Simulation summary

La₂RuC₄ [Ibam, #72]; r²SCAN; principal EFG component V_zz at the La site -6.07 ×10²¹ V/m²; η_Q(La) 0.49; magnitude of e²qQ/h at the La site 30.2 MHz; max. NQR freq. (La) 6.32 MHz; principal EFG component V_zz at the Ru site 9.95 ×10²¹ V/m²; η_Q(Ru) 0.50